First-principles data

Task: estimate the vdW-DF3-opt2 result for ordered Ba0.5Sr0.5ZnSn (space group P-3m1).
Answer: electronic DOS in a window of about ±0.2 eV centered on the Fermi energy 0.258 states/eV per atom

Q: What does r²SCAN+SOC give for CsPo (space group Fm-3m) (remark: doubtful: it includes the strain energy of another functional's geometry)?
A: The E_form is -0.58 eV per atom.

Task: estimate the rMS-RPBEl result for CoZrO3 (space group R-3) (remark: doubtful).
Answer: harmonic mean of the directional hole effective masses 5.225 m₀

Task: estimate the LDA result for Mn4Co3Fe (space group P4/mmm).
Answer: cell volume per atom 10.6 Å³ per atom

Task: estimate the r²SCAN result for IrNi (space group Pm-3m).
Answer: E_form 0.15 eV per atom

Task: estimate the MS-PBEl result for Y2Pd12BiSb (space group I4/mmm) (remark: doubtful: it includes the strain energy of another functional's geometry).
Answer: E_form -0.58 eV per atom

Q: What does r²SCAN give for ordered Y3Ru2Zn0.5Cd0.5 (space group P4/mmm) (-2.25% uniaxial strain along [001])?
A: The calculated bandgap energy is 0.00 eV.

Task: estimate the PBEsol result for NbNiSi (space group Imma).
Answer: cell volume per atom 12.8 Å³ per atom

Q: What does PET-OMat-S (machine-learned potential) give for Ag2HfSe3 (space group C2/m)?
A: The GH is 10.58 GPa, the aggregate Young's modulus Y (VRH) is 28.52 GPa, the ν_VRH is 0.347, the aggregate compressional wave velocity VP is 2.526 km s⁻¹, the vt (polycrystal) is 1.222 km s⁻¹ and the Debye temperature from elastic constants is 140.5 K.

Task: estimate the PBEsol result for ordered Sn0.8Ge0.2Te (space group I4/mmm).
Answer: lowest zone-centre optic mode frequency (negative when imaginary) -82.32 cm^-1

Q: What does PBEsol give for Ba2BiTaO6 (space group C2/m)?
A: The cell volume per atom is 15.5 Å³ per atom.

Task: estimate the r²SCAN result for Ba2SrBr6 (space group P-62m).
Answer: bulk modulus B0 33 GPa